| crystal | case | functional | remark | result |
|---|---|---|---|---|
| silicon (100) (clean p(2×2) buckled-dimer starting surface, added chlorine coverage 10.2 nm⁻²) | one impact of a neutral 15 eV Ar atom, θ_i = 0°, aim point 0.1 Å off the centre of the largest gap between the top atoms, impact parameters 0.29 Å to Cl (1.1 Å below the top) and 0.60 Å to Si (3.0 Å below the top), T = 0 K, depth zero at the host's topmost atom and positive inward | r²SCAN molecular dynamics | one trajectory, not a mean | projectile d_NN (t = 89.6 fs) 3.06 Å; projectile d_NN (t = 128.6 fs) 3.11 Å; projectile d_NN (t = 206.6 fs) 3.91 Å; projectile d_NN (t = 284.6 fs) 3.38 Å; projectile d_NN (t = 323.6 fs) 3.37 Å; projectile d_NN (t = 407.6 fs) 4.01 Å |
| a-SiO2 (free OH areal density 1.4 nm⁻²) | one impact of a neutral 25 eV Kr atom, incident at 90° to the surface plane, undeflected path 0.34 Å from O and 1.46 Å from Si, respectively 0.6 and 1.2 Å beneath the highest host atom, depth positive below that atom, target temperature 0 K | r²SCAN molecular dynamics | one trajectory, not a mean; a learned potential made the glass | projectile d_NN (t = 59.7 fs) 2.13 Å; projectile d_NN (t = 79.2 fs) 2.33 Å; projectile d_NN (t = 149.7 fs) 3.32 Å; projectile d_NN (t = 250.2 fs) 2.64 Å; projectile d_NN (t = 398.7 fs) 2.75 Å; projectile d_NN (t = 560.7 fs) 2.84 Å |
| clean monoclinic HfO2(-111) surface | one impact of a neutral 25 eV Ne atom, incident at 90° to the surface plane, undeflected path 0.80 Å from O and 1.59 Å from Hf, respectively 1.2 and 1.2 Å beneath the highest host atom, depth positive below that atom, target temperature 0 K | r²SCAN molecular dynamics | one trajectory, not a mean | projectile d_NN (t = 27.1 fs) 1.71 Å; projectile d_NN (t = 35.6 fs) 1.94 Å; projectile d_NN (t = 68 fs) 1.75 Å; projectile d_NN (t = 100.6 fs) 2.11 Å; projectile d_NN (t = 127.2 fs) 2.24 Å; projectile d_NN (t = 211.2 fs) 2.19 Å |
| reconstructed β-Si3N4(0001) surface, free of adsorbates | one impact of a neutral 25 eV C atom, incident at 90° to the surface plane, undeflected path 1.78 Å from N and 0.46 Å from Si, respectively 0.8 and 1.9 Å beneath the highest host atom, depth positive below that atom, target temperature 0 K | r²SCAN molecular dynamics | one trajectory, not a mean | projectile d_NN (t = 20.5 fs) 1.78 Å; projectile d_NN (t = 26.3 fs) 1.89 Å; projectile d_NN (t = 74.5 fs) 1.19 Å; projectile d_NN (t = 171.4 fs) 1.29 Å; projectile d_NN (t = 292.5 fs) 1.11 Å; projectile d_NN (t = 450.8 fs) 1.24 Å |